When tetragonal BaFe4O12Sb2 [I4/m] is calculated with r2SCAN + SOC, the MCA constant is 0.18 MJ/m³ and the magnetocrystalline anisotropy (MCA) is 0.066 meV per magnetic atom.
We ran r2SCAN + SOC on trigonal CCrGeV [P-3m1] and found that its MCA constant is -0.31 MJ/m³ and its magnetocrystalline anisotropy (MCA) is -0.091 meV per magnetic atom.
We ran r2SCAN + SOC on monoclinic InMnPd4 [C2/m] and found that its MCA constant is 0.025 MJ/m³ and its magnetocrystalline anisotropy (MCA) is 0.015 meV per magnetic atom.
We ran r2SCAN + SOC on orthorhombic Co4SiY [Cmmm] and found that its MCA constant is 0.085 MJ/m³ and its magnetocrystalline anisotropy (MCA) is 0.011 meV per magnetic atom.
When Fe2Co3Ni2 [C2/m] is calculated with r2SCAN + SOC, the MCA constant is 0.82 MJ/m³, the magnetocrystalline anisotropy (MCA) is 0.057 meV per magnetic atom, the anisotropy field Ba is 1.1 T, the magnetic hardness parameter is 0.54 and the theoretical (BH)_max is 705 kJ/m³.
When tetragonal Ni12Si3Zn [P4/mmm] is calculated with r2SCAN + SOC, the MCA constant is -0.050 MJ/m³ and the magnetocrystalline anisotropy (MCA) is -0.010 meV per magnetic atom.
When orthorhombic MnTiV [Imma] is calculated with r2SCAN + SOC, the MCA constant is 0.27 MJ/m³ and the magnetocrystalline anisotropy (MCA) is 0.036 meV per magnetic atom.
We ran r2SCAN + SOC on YCoGa [Pnma] and found that its MCA constant is 0.12 MJ/m³ and its magnetocrystalline anisotropy (MCA) is 0.043 meV per magnetic atom.
When ZrTi2V [P4/mmm] is calculated with r2SCAN + SOC, the MCA constant is 0.031 MJ/m³ and the magnetocrystalline anisotropy (MCA) is 0.014 meV per magnetic atom.
We ran r2SCAN + SOC on Mn2ZnIn [P4/mmm] and found that its MCA constant is -0.41 MJ/m³ and its magnetocrystalline anisotropy (MCA) is -0.085 meV per magnetic atom.
We ran r2SCAN + SOC on V2Pd8Cu [C2/m] and found that its MCA constant is 0.33 MJ/m³, its magnetocrystalline anisotropy (MCA) is 0.16 meV per magnetic atom, its anisotropy field Ba is 3.2 T, its magnetic hardness parameter is 2.46 and its theoretical (BH)_max is 14 kJ/m³.
We ran r2SCAN + SOC on tetragonal LaMn2P2 [I4/mmm] and found that its MCA constant is 0.24 MJ/m³ and its magnetocrystalline anisotropy (MCA) is 0.069 meV per magnetic atom.